Calculated properties

1. layered perovskite SRO214: r2SCAN+D3 Ru spin moment 1.09 μ_B